Task: estimate the HSE06 result for Ni in an interstitial position in monoclinic arsenic selenide (space group C2/m).
Answer: nearest-neighbour distance dNN of Ni (neighbour: Se), charge +2 2.56 angstrom, nearest-neighbour distance dNN of Ni (neighbour: As), charge +1 2.35 angstrom and nearest-neighbour distance dNN of Ni (neighbour: As), charge 0 2.24 angstrom

Task: estimate the scalar-relativistic PBE0 result for an isolated system of one neutral carbon atom and one neutral osmium atom (lowest potential curve found, separated-atom asymptote set to zero) (remark: not checked against measurements).
Answer: interaction energy at a separation of 0.2 Å 7203.5 eV, interaction energy at a separation of 0.25 Å 4405.3 eV, interaction energy at a separation of 0.3 Å 2876.0 eV, interaction energy at a separation of 0.35 Å 1938.6 eV, interaction energy at a separation of 0.4 Å 1339.8 eV and interaction energy at a separation of 0.45 Å 951.1 eV

Task: estimate the HSE06 result for F on C's site next to interstitial F in 4H-SiC (space group P63mc) (in its lowest form at each charge) (remark: not checked against measurements).
Answer: E_f(strained) − E_f(unstrained) for q = +2 at EF = E_VBM, hydrostatic ΔV/V0 = -1.5% 226 meV, E_f(strained) − E_f(unstrained) for q = +2 at EF = E_VBM, hydrostatic ΔV/V0 = +1.5% -220 meV, change in defect formation energy at -2% biaxial strain in the (001) plane for charge state +2, with the Fermi level at the VBM 711 meV, change in defect formation energy at +2% biaxial strain in the (001) plane for charge state +2, with the Fermi level at the VBM -400 meV, change in defect formation energy at -1% strain under uniaxial stress along [100] for charge state +2, most favorable orientation, Fermi level at the VBM 156 meV and change in defect formation energy at +1% strain under uniaxial stress along [100] for charge state +2, most favorable orientation, Fermi level at the VBM -89 meV

Q: What does rev-vdW-DF2//r2SCAN+rVV10 give for the reaction C3H9OSi* + H* → C3H10OSi at a full inhibitor layer of hexamethyldisilazane (bound by SiMe3(NHSiMe3) + H* → SiC3H9* + SiC3H11N; 2.5 per nm²) on amorphous HfO₂ with 6.7 OH/nm² (in-plane cell area 1.19 nm²) (remark: r2SCAN+rVV10 missed its lab check on layers' densities and losses; one patch of a glass that a learned potential made)?
A: The kinetic barrier is 0.73 eV, the reaction energy to the adsorbed products is 0.72 eV, the energy change of reaction, with the gaseous product released from the surface is 2.01 eV and the by-product desorption energy is 1.30 eV.

Task: estimate the r2SCAN+rVV10 result for the reaction Mn* + 2 Cl* + TMEDA(g) → Mn vacancy + MnCl2(TMEDA)(g) (TMEDA = tetramethylethylenediamine) at a top Mn atom (originally bonded to 5 Cl) on MnCl₂(10-14) surface (1.58 nm² slab cell) (remark: not checked against measurements).
Answer: ΔE_rxn per atom removed (overall reaction) 0.73 eV

Q: What does a collision-limit estimate on PBE0-D3(BJ) give for the gas-phase reaction Hf(NHiPr)(NMe2)3 → Hf(NMe2)3 + NHiPr (remark: not checked against measurements)?
A: The common logarithm of an upper bound on the high-pressure-limit rate constant in s⁻¹ at 200 °C is -24.5, the common logarithm of an upper bound on the high-pressure-limit rate constant in s⁻¹ at 300 °C is -16.7 and the common logarithm of an upper bound on the high-pressure-limit rate constant in s⁻¹ at 400 °C is -11.2.

Task: estimate the r2SCAN-D4//ωB97X-D3(BJ) result for the gas-phase ion-pair formation e⁻ + P(tBu)Cl2 → P(tBu)Cl⁺ + Cl⁻ + e⁻ (remark: not checked against measurements).
Answer: thermochemical threshold at 0 K 7.66 eV

Q: What does ωB97X-D3(BJ) give for gaseous MoOCl3 (name: trichlorooxomolybdenum)?
A: The d(Mo–O) is 1.638 angstrom, the Mo–Cl distance (center to ligand) is 2.243 angstrom, the min ∠Cl-Mo-Cl is 102 deg, the largest angle subtended at Mo by two Cl atoms is 115 deg, the smallest Cl–Mo–O bond angle is 104 deg and the largest ∠Cl–Mo–O is 116 deg.

Task: estimate the HSE06 result for substitutional W on the B site (W_B) in freestanding monolayer h-BN (remark: such sites, shapes and spins missed their lab check).
Answer: net spin magnetic moment (q = 0) 3 μB, d_min(W–N) in charge state 0 1.93 angstrom, net Bader charge of W in the 0 charge state 1.52 e, net spin magnetic moment (q = -1) 4 μB, d_min(W–N) in charge state -1 2.03 angstrom and net Bader charge of W in the -1 charge state 0.98 e

Q: What does r²SCAN give for N at the Σ7 (21-30)[0001] symmetric tilt grain boundary in hcp Ru (one solute atom per 0.61 nm²) (remark: not checked against measurements; a lower, rearranged form isn't counted; the host has moments that may be an artifact)?
A: The solute segregation energy at the fracture surface, lowest-energy site of both surfaces, relative to an interstitial site in bulk Ru (negative means attraction to the surface) is -2.71 eV.

Task: estimate the optB88-vdW//rev-vdW-DF2 result for the elementary step HCl_ad → Cl_ad + H_ad on the Rh(111) surface in the presence of 7.9 coadsorbed CO per nm² (slab cell with a surface area of 1.01 nm²) (remark: the same calculation in rev-vdW-DF2 missed its lab check on clean surfaces' barriers).
Answer: ETS − EIS, with the adsorbed reactant as initial state 0.18 eV and Ea,rev (from separately adsorbed products) 0.96 eV

Q: What does HSE06 on r2SCAN geometries give for an H atom (neighbours Ga at 1.55 Å (which has 4 O), Ga at 1.86 Å (3 O); nearest O at 2.42 and 2.55 Å) at an O vacancy holding one H (charge -1; as H on metal; the missing O was bonded to 3 Ga; nearest metals Ga at 1.6 Å, Ga at 1.8 Å, Ga at 2.1 Å, Ga at 3.4 Å and Ga at 3.4 Å) in amorphous gallium zinc oxide with an atomic Ga:Zn ratio of 5:1 (remark: such values missed their lab check, which had only other elements; a learned potential made the glass; metals trap two of the electrons, and in HSE06 such forms are almost never as stable as charge +1)?
A: The ²H C_Q is 0.109 MHz and the electric field gradient asymmetry parameter is 0.03.

Task: estimate the HSE06 ΔSCF on r2SCAN geometries result for an In atom (neighbours O at 2.06, 2.16, 2.17 and 2.21 Å; H at 1.78 Å; nearest metal Zn at 3.09 Å; 1.78 Å from the defect) at interstitial H (charge -1; as H on metal; nearest metals In at 1.8 Å, In at 2.3 Å, Zn at 2.4 Å, Zn at 3.0 Å and Zn at 3.1 Å) in amorphous InGaZnO_x (In/Ga/Zn molar ratio 2/1/1) (remark: not checked against measurements; a learned potential made the glass; usually not the lowest form at this charge; without the cell's charged background, about 0.2 eV higher per unit of positive charge).
Answer: XPS chemical shift ΔEb of the In 3d level relative to its mean in the defect-free film -0.07 eV

Q: What does ωB97M-V/SMD//B3LYP-D4 give for the first intermediate in the aqueous cleavage of the Ge-Cl bond of Ge(OH)3-Cl by water (3 further explicit waters, in pure water, associative path; at this point: adduct)?
A: The Ge-Cl WBO (bond to leaving group) is 0.60, the intrinsic atomic orbital (IAO) charge on the Ge center is 1.62 e and the IAO partial charge of the leaving chlorine atom is -0.52 e.

Task: estimate the r2SCAN+rVV10 result for wurtzite-type GaN with lithium substituted on 8.33% and tantalum on 8.33% of the cation sites (cell and ions relaxed to zero stress, single Ga₄₀Li₄Ta₄N₄₈ SQS cell) (remark: not checked against measurements).
Answer: kt^2 1.9 %

Task: estimate the PBEsol on r2SCAN geometries result for an interstitial La atom in phosphosilicate glass with P/Si ratio 1/8 (q = +1 e, averaged over the simulation cells) (remark: not checked against measurements; the glass is a bond-switching model; a lower path may be missing; a saddle is unconfirmed).
Answer: diffusion barrier for 10 Å of travel starting at the global-minimum site 2.59 eV

Task: estimate the binary-encounter-Bethe (BEB) theory on Hartree-Fock orbitals with an ωB97M-V threshold result for gaseous SiH2Ph (name: dihydrido(phenyl)silicon) (remark: not checked against measurements).
Answer: total electron impact ionisation cross-section at 50 eV 15.7 Å², total electron impact ionisation cross-section at 70 eV 16.4 Å², total electron impact ionisation cross-section at 100 eV 15.7 Å², total electron impact ionisation cross-section at 200 eV 12.2 Å², total electron impact ionisation cross-section at 500 eV 7.05 Å² and total electron impact ionisation cross-section at 1000 eV 4.25 Å²

Task: estimate the r2SCAN+rVV10 with HSE06 band edges + a hydrogenic model with r2SCAN's band mass result for a Sn atom occupying a Sb lattice site in rhombohedral antimony(III) telluride (under the most favourable growth conditions for the dopant, Δμ_Sn = -0.58 eV and Δμ_Sb = -0.33 eV relative to the elemental phases) (remark: an unsure finite-size correction; not checked against measurements).
Answer: E_f(q = 0, EF = E_VBM) 0.02 eV

Q: What does rev-vdW-DF2//r2SCAN+rVV10 give for the reaction Ru(tmm)(CO)3 → Ru(tmm)(CO)2* + CO* (Ru(tmm)(CO)3 = tricarbonyl(trimethylenemethane)ruthenium) at a full inhibitor layer of hexanethiol (bound by HexSH → C6H13S* + ½ H2; 5.6 per nm²) on pristine (100) surface of TiN (in-plane cell area 1.78 nm²) (remark: not checked against measurements; from a constrained structure, not a true saddle; its electronic state is in doubt; other bonds change too)?
A: The surface reaction barrier starting from the adsorbed state is 7.35 eV.

Task: estimate the LDA on r2SCAN+rVV10 geometries result for a substrate-free HfO₂ film with a thickness of 6 cation layers, cut parallel to the (001) plane of the polar Pca21 crystal (polar axis c, each 1 by 2 cell of 52 Å² takes up 2 OH⁻ on the positive face and as many H⁺ on the negative, and has 1 O vacancy plus mid-film doping with 1 Ca for Hf) (remark: not checked against measurements; sensitive to the arrangement of H; its sign can depend on which middle layer the dopants took).
Answer: ΔE_vac(doped) − ΔE_vac(undoped) with ΔE_vac taken as positive minus negative polar face -1.35 eV

Q: What does r2SCAN-D4//ωB97X-D3(BJ) give for the gas-phase dissociative ionization e⁻ + BMe(NEtMe) → BMe + NEtMe⁺ (rearranged) + 2 e⁻ (remark: not checked against measurements)?
A: The thermochemical threshold at 0 K is 9.67 eV.

Task: estimate the rev-vdW-DF2 result for cyclo[CH2CH2CH2CHCH] adsorbed on Si-terminated tetragonal MoSi2(112) (remark: this method missed its lab check on binding energies).
Answer: harmonic free energy of adsorption at 10 Pa and 200 °C 0.03 eV, harmonic free energy of adsorption at 10 Pa and 300 °C 0.32 eV and harmonic free energy of adsorption at 10 Pa and 400 °C 0.60 eV

Task: estimate the ωB97M-V//ωB97X-D3(BJ) result for gaseous VO⁺ (cation of: vanadium monoxide).
Answer: spin multiplicity of the ground state 3

Q: What does PBEsol on HSE06 geometries give for a germanium–silicon divacancy in zincblende Si₀.₅Ge₀.₅ (space group F-43m) (an ordered alloy, charge +1, spin 1/2, about Cs symmetry, nucleus: Si with 4 Ge at 2.40 Å, 11.74 Å from the atom with the most spin) (remark: rough, as it's sensitive to the k-mesh; the isotropic part lacks core polarization)?
A: The isotropic hyperfine constant a(²⁹Si) is -12.6 MHz and the ²⁹Si dipolar hyperfine coupling T (A∥ = a_iso + 2T) is -0.81 MHz.

Task: estimate the r2SCAN+rVV10 result for the etch step (*O)3SiCl + H2O(g) → (*O)3Si(OH) + HCl(g) (H2O replacing Cl) on α-cristobalite SiO2(101) with 4.9 Cl per nm² (1.63 nm² cell).
Answer: Bader charge on the reacting Si atom in the transition state 3.33 e, Bader charge on the reacting Cl atom in the transition state -0.70 e, Bader charge on the reacting O atom in the transition state -1.39 e and Bader charge on the reacting H atom in the transition state 0.64 e

Task: estimate the ωB97M-V//ωB97X-D3(BJ) result for the unimolecular decomposition TeO(OH)⁻ → O⁻ + Te(OH) in vacuum (remark: not checked against measurements).
Answer: dissociation energy D_0 3.91 eV

Task: estimate the B2GP-PLYP-D3(BJ)//ωB97X-D3(BJ) result for the gas-phase dissociative ionization e⁻ + TeO2Br → TeOBr + O⁺ + 2 e⁻ (remark: not checked against measurements).
Answer: thermochemical threshold at 0 K 16.00 eV

Task: estimate the RPBE ΔSCF on r2SCAN+rVV10 geometries result for a C atom (bonded to 3 H and C; one of 2 alike) of intact adsorbed ZnEt2 on clean C54-TiSi₂(001) slab (at a coverage of 0.64/nm²) (remark: not checked against measurements; the thin slab distorts; the surface is metastable, as it has a lower form).
Answer: C 1s core-level shift vs. C bonded to 3 H and C in gaseous DEZ (adsorbate-free surface work function added) -1.69 eV

Q: What does harmonic transition-state theory on r2SCAN+rVV10//rev-vdW-DF2 give for the reaction AlH2(acac)* → AlH(acac)* + H* on Al/Co-terminated CoAl(110) (acac: acetylacetonate) (remark: the same calculation in rev-vdW-DF2 missed its lab check on barriers; the slab's lower magnetic state isn't used)?
A: The log10 of the site-normalized backward rate constant in s⁻¹ at unit coverages, 300 °C is 12.2 and the log10 of the probability of reaction per surface impingement from the gas at 300 °C is 0.0.

Task: estimate the r²SCAN result for orthorhombic rhodium silicide (space group Pnma).
Answer: bulk modulus B (uniform strain, no internal relaxation) 228 GPa

Q: What does r2SCAN-D4//ωB97X-D3(BJ) give for gaseous Nb(O)H (name: hydridooxoniobium) (remark: not checked against measurements)?
A: The vertical ionization energy is 7.74 eV, the adiabatic IP is 7.69 eV and the electron affinity at the fixed neutral geometry is 0.88 eV.

Task: estimate the CCSD(T)//ωB97X-D3(BJ) result for the gas-phase dissociation AlH(NEtMe2) → Al(NEtMe2) + H (remark: not checked against measurements).
Answer: 0 K bond dissociation energy 3.15 eV